HSE06 on r2SCAN geometries gives an O atom (bonded to 4 In; 3.86 Å from the defect) at an O vacancy holding one H (charge +1; as H on metal; the missing O was bonded to 1 In and 2 Ga; nearest metals Ga at 1.9 Å, Ga at 2.2 Å, In at 2.8 Å, In at 3.4 Å and In at 3.5 Å) in amorphous 3:1:1 indium-gallium-zinc oxide (remark: such values missed their lab check; a learned potential made the glass) a nuclear quadrupole coupling constant C_Q of ¹⁷O of 2.14 MHz.
LAK on r2SCAN geometries predicts that an O atom (bonded to 1 In and 3 Zn; 3.24 Å from the defect) at an O vacancy (charge +2; the missing O was bonded to 1 In and 3 Zn; nearest metals Zn at 1.8 Å, In at 2.5 Å, Zn at 2.5 Å, Zn at 2.6 Å and In at 3.3 Å) in amorphous In-Zn oxide (In:Zn = 1:2) (remark: such values missed their lab check; a learned potential made the glass; includes a lasting rearrangement of the glass) has a nuclear quadrupole coupling constant C_Q of ¹⁷O of 2.98 MHz.
r2SCAN with semicore states gives an O atom (bonded to 3 In and 1 Ga at 1.87 to 2.31 Å) in amorphous In-Ga oxide (In:Ga = 1:1) (defect-free, quenched sample 8) (remark: such values missed their lab check; a learned potential made the glass) a nuclear quadrupole coupling constant C_Q of ¹⁷O of -3.29 MHz.
r2SCAN predicts that an O atom (bonded to 4 Zn; 3.32 Å from the defect) at interstitial H (charge -1; as a hydroxyl; nearest metals Zn at 2.5 Å, Ga at 2.5 Å, Zn at 2.6 Å, Ga at 2.7 Å and Zn at 2.8 Å) in amorphous 1:1:2 indium-gallium-zinc oxide (remark: such values missed their lab check; a learned potential made the glass; metals trap two of the electrons, and in HSE06 such forms are almost never as stable as charge +1; includes a lasting rearrangement of the glass) has a nuclear quadrupole coupling constant C_Q of ¹⁷O of 3.05 MHz and a η_Q of 0.82.
HSE06 on r2SCAN geometries gives an O atom (bonded to 2 Ga and 1 Zn; 3.03 Å from the defect) at an O vacancy (charge +2; the missing O was bonded to 3 Ga; nearest metals Ga at 1.8 Å, Ga at 2.2 Å, Ga at 2.5 Å, Zn at 2.9 Å and Zn at 3.8 Å) in a-GaZnO (Ga:Zn = 1:1) (remark: such values missed their lab check; a learned potential made the glass; includes a lasting rearrangement of the glass) a nuclear quadrupole coupling constant C_Q of ¹⁷O of -4.93 MHz.
HSE06 on r2SCAN geometries gives an O atom (bonded to 1 In and 2 Ga; 3.70 Å from the defect) at interstitial H (charge -1; as H on metal; nearest metals Ga at 1.7 Å, Ga at 1.8 Å, Ga at 2.7 Å, Ga at 2.9 Å and Zn at 3.2 Å) in amorphous In-Ga-Zn oxide (In:Ga:Zn = 1:4:1) (remark: such values missed their lab check; a learned potential made the glass; usually not the lowest form at this charge) a nuclear quadrupole coupling constant C_Q of ¹⁷O of 6.13 MHz.
r2SCAN predicts that an O atom (bonded to 1 In and 2 Ga; 2.74 Å from the defect) at interstitial H (charge -1; as a hydroxyl; nearest metals In at 2.5 Å, Ga at 2.6 Å, In at 2.6 Å, In at 2.7 Å and In at 3.3 Å) in amorphous In-Ga oxide (In:Ga = 2:1) (remark: such values missed their lab check; a learned potential made the glass; metals trap two of the electrons, and in HSE06 such forms are almost never as stable as charge +1) has a nuclear quadrupole coupling constant C_Q of ¹⁷O of 5.67 MHz and a η_Q of 0.64.
HSE06 on r2SCAN geometries predicts that an O atom (bonded to 1 In and 3 Zn; 3.10 Å from the defect) at an O vacancy holding two H (charge 0; as two H on metals; the missing O was bonded to 1 In and 2 Zn; nearest metals Zn at 2.0 Å, In at 2.0 Å, Zn at 2.3 Å, In at 3.2 Å and Ga at 3.5 Å) in amorphous 3:1:2 indium-gallium-zinc oxide (remark: such values missed their lab check; a learned potential made the glass) has a nuclear quadrupole coupling constant C_Q of ¹⁷O of 2.47 MHz.
LAK on r2SCAN geometries gives an O atom (bonded to 3 Ga; 2.79 Å from the defect) at an O vacancy holding two H (charge 0; as two H on metals; the missing O was bonded to 3 Ga; nearest metals Ga at 1.9 Å, Ga at 2.3 Å, Ga at 2.7 Å, Ga at 3.0 Å and Ga at 3.3 Å) in a-InGaO (In:Ga = 1:2) (remark: such values missed their lab check; a learned potential made the glass; includes a lasting rearrangement of the glass) a nuclear quadrupole coupling constant C_Q of ¹⁷O of 5.43 MHz.
HSE06 on r2SCAN geometries gives an O atom (bonded to 2 In and 1 Ga; 2.55 Å from the defect) at an O vacancy holding one H (charge -1; as H on metal; the missing O was bonded to 3 In; nearest metals In at 1.7 Å, In at 1.7 Å, In at 2.2 Å, Zn at 3.1 Å and Zn at 3.3 Å) in amorphous InGaZnO4 of low density (4.75 g/cm³) (remark: such values missed their lab check; a learned potential made the glass; it may ionize in a larger cell; metals trap two of the electrons, and in HSE06 such forms are almost never as stable as charge +1) a nuclear quadrupole coupling constant C_Q of ¹⁷O of 4.33 MHz.
LAK on r2SCAN geometries gives an O atom (bonded to 2 Ga and 1 Zn; 3.02 Å from the defect) at interstitial H (charge +1; as a hydroxyl; nearest metals Ga at 2.3 Å, Zn at 2.5 Å, Zn at 2.5 Å, Ga at 2.9 Å and Ga at 3.1 Å) in a-GaZnO (Ga:Zn = 2:1) (remark: such values missed their lab check; a learned potential made the glass) a nuclear quadrupole coupling constant C_Q of ¹⁷O of 4.84 MHz.
r2SCAN gives an O atom (bonded to 3 In and 1 Ga; to 2 In and 1 Ga without the defect; 2.84 Å from the defect) at interstitial H (charge -1; as H on metal; nearest metals Zn at 1.7 Å, In at 1.9 Å, In at 2.7 Å, In at 3.3 Å and Ga at 3.3 Å) in amorphous 5:1:3 indium-gallium-zinc oxide (remark: such values missed their lab check; a learned potential made the glass; usually not the lowest form at this charge) a nuclear quadrupole coupling constant C_Q of ¹⁷O of 4.21 MHz and a η_Q of 0.72.